Computed values

| compound | space group | system | method | density of electronic states g(E) within roughly 0.4 eV on either side of the Fermi level [states/eV per atom] |
|---|---|---|---|---|
| Ta2V2CN3 | P3m1, trigonal | neutral hydrogen interstitial (H_i), supercell of 32 atoms | optB88-vdW | 0.629 |